[PBE+D3(BJ)] ordered In0.5Ga0.5S0.75Se0.25 [No. 6]: calculated direct gap Eg,dir = 1.636 eV
[r2SCAN meta-GGA] lithium silver cobalt oxide (LiAgCo2O4) [No. 12] (remark: doubtful: it includes the strain energy of another functional's geometry): E_f = -1.2 eV per atom